SiO2 on 4H-SiC(0001) and (000-1) (model 4), added F atom (bonded to 1 Si at 1.68 Å; 2.4 Å into the amorphous SiO2 from the interface at the Si face (0001) of 4H-SiC) at a regular C-C bond with added 2 F (charge -2; 0.2 Å into the amorphous SiO2 from the interface at the Si face (0001) of 4H-SiC) in a stack by DFT-HSE06 (remark: one small model of the interface; the passivant doesn't stay bonded at the defect) => ground-state intrinsic atomic orbital (IAO) charge on the fluorine atom -0.61 e
HfO2/SiO2/Si(001) stack with La doping in the dielectric, added F atom (bonded to 1 Si at 1.60 Å; 0.7 Å into the amorphous SiO2 from the Si/SiO2 interface at the channel's upper face) at a Si dangling bond (backed by two Si and one O) with added F (charge 0; 0.1 Å into the amorphous SiO2 from the Si/SiO2 interface at the channel's upper face) in a stack by DFT-HSE06 (remark: one small model of the interface) => ground-state intrinsic atomic orbital (IAO) charge on the fluorine atom -0.54 e
amorphous InGaZnO4 with an amorphous SiO2 overlayer (model #2), added F atom (bonded to 1 Sn at 2.10 Å, 1 Ga at 2.12 Å and 1 Zn at 2.18 Å; 5.9 Å into the amorphous InGaZnO4 from the interface) at Sn on Ga's site with added F (charge 0; 5.0 Å into the amorphous InGaZnO4 from the interface) in a stack by DFT-HSE06 (remark: one small model of the interface) => ground-state intrinsic atomic orbital (IAO) charge on the fluorine atom -0.56 e